Calculated properties

Cl-covered Si(110), reaction SiCl2(g) + Cl* → SiCl3* (insertion in a surface bond) at a surface Si atom, 1.25 nm² cell
functional: ωB97M-V//r2SCAN+rVV10
remark: not checked against measurements; includes the strain of a crowded layer
forward reaction barrier from the adsorbed state: 1.47 eV
ETS relative to separated reactants: 1.09 eV
reverse barrier: 1.86 eV
overall barrier height, largest energy difference between any state and a later, higher one: 1.47 eV

SiO2(101) surface in the α-cristobalite phase with a silanol number of 4.9 OH/nm² (single silanols), etch step (*CH2)(*O)2SiF + H2O(g) → (*CH2)(*O)SiF(OH) + *OH (H2O breaking the Si-O back bond; CH2 in place of one of the site's O neighbours), 1.63 nm² surface cell
functional: r2SCAN+rVV10
remark: this method missed its lab check on barriers; a higher saddle may lie on the way
ΔE‡ relative to the adsorbed reactants: 1.71 eV
TS energy relative to isolated reactants: 1.04 eV
reverse barrier: 1.14 eV